Compound  Case  Functional  Remark  Oxygen-17 quadrupolar coupling C_Q [MHz]
a-InGaZnO (In:Ga:Zn = 2:3:1)  O atom (bonded to 3 In and 1 Zn; 3.45 Å from the defect) at an O vacancy (charge +2; the missing O was bonded to 1 In and 2 Ga; nearest metals Ga at 2.2 Å, In at 2.2 Å, Ga at 2.8 Å, Zn at 3.0 Å and In at 3.1 Å)  HSE06 on r2SCAN geometries  such values missed their lab check; a learned potential made the glass  -2.20
Ga-Zn-O in the amorphous phase (Ga:Zn at. ratio 2:1)  O atom (bonded to 2 Ga and 1 Zn; 2.88 Å from the defect) at interstitial H (charge -1; as H on metal; nearest metals Ga at 1.6 Å, Ga at 2.7 Å, Zn at 2.8 Å, Zn at 3.0 Å and Ga at 3.0 Å)  HSE06 on r2SCAN geometries  such values missed their lab check; a learned potential made the glass; usually not the lowest form at this charge; includes a lasting rearrangement of the glass  -3.56
a-InGaZnO (In:Ga:Zn = 2:1:3)  O atom (bonded to 1 Ga and 3 Zn at 1.86 to 2.09 Å), non-defective cell, melt-quench realization 4  LAK on r2SCAN geometries  such values missed their lab check; a learned potential made the glass  -1.83
In-Ga-O in the amorphous phase (In:Ga at. ratio 1:1)  O atom (bonded to 1 In and 2 Ga at 1.86 to 2.10 Å), non-defective cell, melt-quench realization 7  r2SCAN with semicore states  such values missed their lab check; a learned potential made the glass  4.95